## o-Hf0.5Zr0.5O2(100) on a-SiO2, O vacancy (charge 0; 3.0 Å into the orthorhombic Hf0.5Zr0.5O2 from the interface; nearest its centre are Hf at 2.1 Å, Zr at 2.1 Å and Zr at 2.3 Å) in a stack
PBEsol on HSE06 geometries results
remark: atoms' shifts narrowly missed their lab check; one small model of the interface; the alloy is an ordered stand-in
initial-state O 1s binding-energy shift caused by the defect (one atom 2.6 Å from the defect's centre): 0.09 eV
initial-state O 1s binding-energy shift caused by the defect (one atom 2.7 Å from the defect's centre): 0.06 eV
initial-state O 1s binding-energy shift caused by the defect (mean over 3 atoms 2.8 Å from the defect's centre): 0.08 eV
initial-state O 1s binding-energy shift caused by the defect (one atom 2.9 Å from the defect's centre): 0.01 eV
initial-state O 1s binding-energy shift caused by the defect (mean over 2 atoms 3.3 Å from the defect's centre): 0.00 eV
initial-state O 1s binding-energy shift caused by the defect (one atom 3.4 Å from the defect's centre): 0.01 eV

## SiO2 on the polar faces of GaN, O vacancy (charge 0; 1.7 Å into the amorphous SiO2 from the interface at the N face (000-1) of GaN; nearest its centre are Ga at 1.3 Å, Si at 1.4 Å and O at 2.4 Å) in a stack
PBEsol on HSE06 geometries results
remark: atoms' shifts narrowly missed their lab check; one small model of the interface
initial-state O 1s binding-energy shift caused by the defect (one atom 2.6 Å from the defect's centre, the highest in value of 4 sorts there): 0.26 eV
initial-state O 1s binding-energy shift caused by the defect (one atom 2.7 Å from the defect's centre): -0.06 eV
initial-state N 1s binding-energy shift caused by the defect (one atom 2.8 Å from the defect's centre): -0.03 eV
initial-state N 1s binding-energy shift caused by the defect (one atom 3.1 Å from the defect's centre): -0.31 eV
initial-state Si 2p binding-energy shift caused by the defect (one atom 3.1 Å from the defect's centre): -0.09 eV
initial-state Ga 2p binding-energy shift caused by the defect (one atom 3.3 Å from the defect's centre): -0.12 eV

## simulation model 2 of a non-crystalline SiO2 layer over non-crystalline InGaZnO4, O vacancy with added H (charge +1; 5.7 Å into the amorphous SiO2 from the interface; nearest its centre are H at 0.1 Å, Si at 1.6 Å and Si at 1.6 Å) in a stack
PBEsol on HSE06 geometries results
remark: atoms' shifts narrowly missed their lab check; one small model of the interface
initial-state O 1s binding-energy shift caused by the defect (one atom 2.6 Å from the defect's centre, the higher in value of 2 sorts there): 1.53 eV
initial-state O 1s binding-energy shift caused by the defect (one atom 3.0 Å from the defect's centre): 0.84 eV
initial-state O 1s binding-energy shift caused by the defect (one atom 3.2 Å from the defect's centre): 0.76 eV
initial-state Si 2p binding-energy shift caused by the defect (one atom 3.3 Å from the defect's centre): 0.87 eV
initial-state Si 2p binding-energy shift caused by the defect (mean over 2 atoms 3.5 Å from the defect's centre): 0.88 eV
initial-state Si 2p binding-energy shift caused by the defect (one atom 3.7 Å from the defect's centre): 0.69 eV

## SiO2-on-silicon system with (001) substrate orientation, Si dangling bond (backed by three O) with Sb in place of the Si (charge 0; 3.0 Å into the amorphous SiO2 from the interface; nearest its centre are Sb at 0.0 Å, O at 1.9 Å and O at 1.9 Å) in a stack
PBEsol on HSE06 geometries results
remark: atoms' shifts narrowly missed their lab check; one small model of the interface
initial-state O 1s binding-energy shift caused by the defect (one atom 3.9 Å from the defect's centre): 0.06 eV
initial-state O 1s binding-energy shift caused by the defect (one atom 4.1 Å from the defect's centre): -0.10 eV

## SiO2-covered 4H-SiC(1-100), O vacancy (charge 0; 5.4 Å into the amorphous SiO2 from the interface; nearest its centre are Si at 1.4 Å, Si at 1.4 Å and O at 2.1 Å) in a stack
PBEsol on HSE06 geometries results
remark: atoms' shifts narrowly missed their lab check; one small model of the interface
initial-state O 1s binding-energy shift caused by the defect (one atom 2.7 Å from the defect's centre): -0.08 eV
initial-state O 1s binding-energy shift caused by the defect (one atom 2.9 Å from the defect's centre): 0.09 eV
initial-state Si 2p binding-energy shift caused by the defect (one atom 3.0 Å from the defect's centre): 0.05 eV
initial-state Si 2p binding-energy shift caused by the defect (one atom 3.1 Å from the defect's centre): 0.00 eV
initial-state O 1s binding-energy shift caused by the defect (one atom 3.1 Å from the defect's centre): 0.08 eV
initial-state O 1s binding-energy shift caused by the defect (one atom 3.4 Å from the defect's centre): 0.03 eV

## amorphous HfO2 on monolayer MoS2, Cl on S's site with added H (charge +2; 0.6 Å into the monolayer MoS2 from the interface; nearest its centre are Cl at 1.5 Å, H at 1.5 Å and O at 1.9 Å) in a stack
PBEsol on HSE06+D3(BJ) geometries results
remark: atoms' shifts narrowly missed their lab check; one small model of the interface
initial-state O 1s binding-energy shift caused by the defect (one atom 1.9 Å from the defect's centre): 1.73 eV
initial-state S 2p binding-energy shift caused by the defect (one atom 2.2 Å from the defect's centre): 0.64 eV
initial-state Mo 3d binding-energy shift caused by the defect (one atom 2.7 Å from the defect's centre): 0.69 eV
initial-state S 2p binding-energy shift caused by the defect (one atom 2.8 Å from the defect's centre): 0.46 eV
initial-state S 2p binding-energy shift caused by the defect (one atom 3.1 Å from the defect's centre): 0.45 eV
initial-state Hf 4f binding-energy shift caused by the defect (one atom 3.2 Å from the defect's centre): 0.55 eV

## HfO2/SiO2 bilayer on (001) silicon, O vacancy (charge +2; 4.5 Å into the amorphous HfO2 from the SiO2/HfO2 interface nearest the channel's upper face; nearest its centre are O at 1.8 Å, O at 2.0 Å and O at 2.1 Å) in a stack
PBEsol on HSE06 geometries results
remark: atoms' shifts narrowly missed their lab check; one small model of the interface; includes a wider rearrangement of the stack
initial-state O 1s binding-energy shift caused by the defect (one atom 3.9 Å from the defect's centre, the lower in value of 2 sorts there): 0.10 eV
initial-state O 1s binding-energy shift caused by the defect (one atom 3.9 Å from the defect's centre, the higher in value of 2 sorts there): 0.33 eV
initial-state Hf 4f binding-energy shift caused by the defect (one atom 3.9 Å from the defect's centre): 0.12 eV
initial-state Hf 4f binding-energy shift caused by the defect (one atom 4.0 Å from the defect's centre): 0.19 eV

## nitrided SiO2 on Si0.75Ge0.25(110) biaxially strained to Si, N dangling bond (backed by two Si) (charge 0; spin moment 1 μB; 0.2 Å into the Si0.75Ge0.25 from the interface; nearest its centre are N at 0.0 Å, Si at 1.7 Å and Si at 1.7 Å) in a stack
PBEsol on HSE06 geometries results
remark: atoms' shifts narrowly missed their lab check; one small model of the interface; the defect has rebonded away from its first site
initial-state O 1s binding-energy shift caused by the defect (one atom 2.8 Å from the defect's centre, the higher in value of 2 sorts there): 0.26 eV
initial-state Si 2p binding-energy shift caused by the defect (one atom 2.9 Å from the defect's centre): -0.19 eV
initial-state Si 2p binding-energy shift caused by the defect (one atom 3.4 Å from the defect's centre): -0.03 eV
initial-state Si 2p binding-energy shift caused by the defect (one atom 3.5 Å from the defect's centre): -0.11 eV
initial-state O 1s binding-energy shift caused by the defect (one atom 3.6 Å from the defect's centre): 0.15 eV
initial-state Si 2p binding-energy shift caused by the defect (one atom 3.7 Å from the defect's centre): 0.29 eV

## a-HfO2/a-InGa3Zn2O8 stack, O vacancy with added 2 H (charge +4; 6.2 Å into the amorphous InGa3Zn2O8 from the interface; nearest its centre are O at 1.4 Å, H at 1.6 Å and H at 2.2 Å) in a stack
PBEsol on HSE06 geometries results
remark: atoms' shifts narrowly missed their lab check; one small model of the interface; includes a wider rearrangement of the stack; atoms move off their sites; the passivant doesn't stay bonded at the defect
initial-state O 1s binding-energy shift caused by the defect (one atom 2.9 Å from the defect's centre, the lower in value of 2 sorts there): 0.63 eV
initial-state O 1s binding-energy shift caused by the defect (one atom 2.9 Å from the defect's centre, the higher in value of 2 sorts there): 1.29 eV
initial-state Zn 2p binding-energy shift caused by the defect (one atom 3.0 Å from the defect's centre): 0.57 eV
initial-state O 1s binding-energy shift caused by the defect (one atom 3.0 Å from the defect's centre): 0.74 eV
initial-state In 3d binding-energy shift caused by the defect (one atom 3.0 Å from the defect's centre): 0.75 eV
initial-state O 1s binding-energy shift caused by the defect (one atom 3.2 Å from the defect's centre): 1.70 eV

## ZrO2/SiO2 bilayer on (001) silicon, interstitial H (charge 0; spin moment 1 μB; 1.3 Å into the amorphous SiO2 from the Si/SiO2 interface at the channel's upper face; nearest its centre are H at 0.0 Å, Si at 1.5 Å and O at 2.5 Å) in a stack
PBEsol on HSE06 geometries results
remark: atoms' shifts narrowly missed their lab check; one small model of the interface
initial-state O 1s binding-energy shift caused by the defect (one atom 3.1 Å from the defect's centre): 0.03 eV
initial-state Si 2p binding-energy shift caused by the defect (one atom 3.1 Å from the defect's centre, the lower in value of 2 sorts there): 0.02 eV
initial-state Si 2p binding-energy shift caused by the defect (one atom 3.1 Å from the defect's centre, the higher in value of 2 sorts there): 0.11 eV
initial-state Si 2p binding-energy shift caused by the defect (one atom 3.4 Å from the defect's centre): 0.02 eV
initial-state O 1s binding-energy shift caused by the defect (one atom 3.4 Å from the defect's centre): 0.05 eV
initial-state O 1s binding-energy shift caused by the defect (one atom 3.6 Å from the defect's centre): 0.07 eV

## amorphous Ta2O5 layer between (001)-oriented TiN electrodes with an additional 5.2 oxygen atoms per square nanometre, O vacancy (1.9 Å into the amorphous Ta2O5 from the electrode's outer plane; nearest its centre are O at 1.8 Å, Ti at 2.2 Å and Ta at 2.4 Å) in a stack
PBEsol on r2SCAN geometries results
remark: atoms' shifts narrowly missed their lab check; one small model of the interface; a lower structure may be missing
initial-state O 1s binding-energy shift caused by the defect (one atom 3.5 Å from the defect's centre): 0.04 eV
initial-state N 1s binding-energy shift caused by the defect (one atom 3.5 Å from the defect's centre): 0.17 eV
initial-state Ta 4f binding-energy shift caused by the defect (one atom 3.6 Å from the defect's centre): 0.28 eV
initial-state O 1s binding-energy shift caused by the defect (one atom 3.7 Å from the defect's centre): 0.02 eV
initial-state Ti 2p binding-energy shift caused by the defect (one atom 3.8 Å from the defect's centre): 0.26 eV

## a-Al2O3/a-InGa3Zn2O8 stack, O vacancy (charge +2; 0.2 Å into the amorphous InGa3Zn2O8 from the interface; nearest its centre are O at 1.9 Å, O at 2.2 Å and Al at 2.2 Å) in a stack
PBEsol on HSE06 geometries results
remark: atoms' shifts narrowly missed their lab check; one small model of the interface; includes a wider rearrangement of the stack
initial-state O 1s binding-energy shift caused by the defect (one atom 2.6 Å from the defect's centre): 0.16 eV
initial-state Zn 2p binding-energy shift caused by the defect (one atom 2.8 Å from the defect's centre): 1.38 eV
initial-state Al 2p binding-energy shift caused by the defect (one atom 2.9 Å from the defect's centre): 0.09 eV
initial-state O 1s binding-energy shift caused by the defect (one atom 2.9 Å from the defect's centre): 0.35 eV
initial-state O 1s binding-energy shift caused by the defect (one atom 3.1 Å from the defect's centre): -0.22 eV
initial-state O 1s binding-energy shift caused by the defect (one atom 3.2 Å from the defect's centre, the lower in value of 2 sorts there): 0.15 eV

## HfO2 (amorphous) on WSe2 (monolayer), O vacancy with added H (charge +3; 0.9 Å into the amorphous HfO2 from the interface; nearest its centre are H at 0.0 Å, O at 1.0 Å and Se at 2.6 Å) in a stack
PBEsol on HSE06+D3(BJ) geometries results
remark: atoms' shifts narrowly missed their lab check; one small model of the interface; includes a wider rearrangement of the stack; an unsure alignment; atoms move off their sites; the passivant doesn't stay bonded at the defect
initial-state O 1s binding-energy shift caused by the defect (one atom 4.0 Å from the defect's centre): 0.61 eV
initial-state O 1s binding-energy shift caused by the defect (one atom 4.2 Å from the defect's centre): 0.84 eV
initial-state Se 3d binding-energy shift caused by the defect (one atom 4.2 Å from the defect's centre): 0.28 eV

## a-Al2O3/a-SiO2 stack, interstitial H (charge +1; 0.1 Å into the amorphous Al2O3 from the interface; nearest its centre are H at 0.0 Å, O at 1.0 Å and O at 1.5 Å) in a stack
PBEsol on HSE06 geometries results
remark: atoms' shifts narrowly missed their lab check; one small model of the interface; includes a wider rearrangement of the stack
initial-state O 1s binding-energy shift caused by the defect (one atom 2.6 Å from the defect's centre): 0.33 eV
initial-state O 1s binding-energy shift caused by the defect (one atom 2.8 Å from the defect's centre, the lower in value of 2 sorts there): -0.18 eV
initial-state O 1s binding-energy shift caused by the defect (one atom 2.8 Å from the defect's centre, the higher in value of 2 sorts there): 0.12 eV
initial-state Al 2p binding-energy shift caused by the defect (one atom 2.9 Å from the defect's centre): 0.62 eV
initial-state O 1s binding-energy shift caused by the defect (one atom 2.9 Å from the defect's centre): 0.09 eV
initial-state O 1s binding-energy shift caused by the defect (one atom 3.1 Å from the defect's centre): 0.73 eV

## (001)-oriented monoclinic HfO2 on amorphous SiO2, O vacancy with added N (charge +2; spin moment 1 μB; 0.3 Å into the amorphous SiO2 from the interface; nearest its centre are N at 0.0 Å, O at 1.4 Å and Si at 1.8 Å) in a stack
PBEsol on HSE06 geometries results
remark: atoms' shifts narrowly missed their lab check; one small model of the interface; includes a wider rearrangement of the stack; atoms move off their sites
initial-state O 1s binding-energy shift caused by the defect (one atom 3.5 Å from the defect's centre): 0.83 eV
initial-state Si 2p binding-energy shift caused by the defect (one atom 3.6 Å from the defect's centre): 0.55 eV
initial-state Hf 4f binding-energy shift caused by the defect (one atom 3.6 Å from the defect's centre): 0.34 eV
initial-state Hf 4f binding-energy shift caused by the defect (one atom 3.7 Å from the defect's centre): 0.72 eV

## amorphous Al2O3 on β-Ga2O3(-201), O vacancy with added 2 H (charge +4; 2.5 Å into the β-Ga2O3 from the interface; nearest its centre are O at 1.6 Å, Ga at 1.8 Å and O at 1.9 Å) in a stack
PBEsol on HSE06 geometries results
remark: atoms' shifts narrowly missed their lab check; one small model of the interface; the glass has partly ordered; includes a wider rearrangement of the stack; atoms move off their sites; the passivant doesn't stay bonded at the defect
initial-state O 1s binding-energy shift caused by the defect (one atom 1.6 Å from the defect's centre): 1.51 eV
initial-state Ga 2p binding-energy shift caused by the defect (one atom 1.8 Å from the defect's centre): 1.08 eV
initial-state O 1s binding-energy shift caused by the defect (one atom 1.9 Å from the defect's centre): 1.39 eV
initial-state O 1s binding-energy shift caused by the defect (one atom 2.1 Å from the defect's centre): 1.17 eV
initial-state O 1s binding-energy shift caused by the defect (one atom 2.5 Å from the defect's centre): 0.92 eV
initial-state O 1s binding-energy shift caused by the defect (one atom 2.8 Å from the defect's centre): 1.32 eV

## m-phase HfO2(010) film between TiN(001) contacts with 3.7 added oxygen atoms per square nanometer, H on O's site (2.0 Å into the monoclinic HfO2(010) from the electrode's outer plane; nearest its centre are H at 0.0 Å, Ti at 2.1 Å and Hf at 2.2 Å) in a stack
PBEsol on r2SCAN geometries results
remark: atoms' shifts narrowly missed their lab check; one small model of the interface
initial-state O 1s binding-energy shift caused by the defect (one atom 3.1 Å from the defect's centre, the lower in value of 2 sorts there): -0.08 eV
initial-state O 1s binding-energy shift caused by the defect (one atom 3.1 Å from the defect's centre, the higher in value of 2 sorts there): 0.01 eV
initial-state Ti 2p binding-energy shift caused by the defect (one atom 3.2 Å from the defect's centre): -0.01 eV

## amorphous Al2O3 on amorphous In3GaZn2O8, O vacancy with added F (charge +1; 5.1 Å into the amorphous Al2O3 from the interface; nearest its centre are F at 0.0 Å, Al at 1.8 Å and Al at 2.0 Å) in a stack
PBEsol on HSE06 geometries results
remark: atoms' shifts narrowly missed their lab check; one small model of the interface
initial-state O 1s binding-energy shift caused by the defect (one atom 3.2 Å from the defect's centre, the lower in value of 2 sorts there): 0.31 eV
initial-state O 1s binding-energy shift caused by the defect (one atom 3.2 Å from the defect's centre, the higher in value of 2 sorts there): 0.40 eV
initial-state Al 2p binding-energy shift caused by the defect (one atom 3.5 Å from the defect's centre, the lower in value of 2 sorts there): 0.22 eV
initial-state Al 2p binding-energy shift caused by the defect (one atom 3.5 Å from the defect's centre, the higher in value of 2 sorts there): 0.38 eV